Simulation summary

calcium yttrium hafnium selenide CaY2HfSe6 (space group C2/m, #12), start: r²SCAN, carriers: electrons by G₀W₀@r2SCAN, with spin-orbit coupling where it matters, averaged at 300 K, over all directions => ⟨me*⟩ (G₀W₀) 0.68 m_0
ScGeTe3 (space group R-3, #148), start: r²SCAN, carriers: electrons by G₀W₀@r2SCAN, with spin-orbit coupling where it matters, averaged at 300 K, over all directions => ⟨me*⟩ (G₀W₀) 0.67 m_0
barium calcium magnesium phosphide BaCaMgP2 (space group Cmc2_1, #36), start: r²SCAN, carriers: electrons by G₀W₀@r2SCAN, with spin-orbit coupling where it matters, averaged at 300 K, over all directions => ⟨me*⟩ (G₀W₀) 0.42 m_0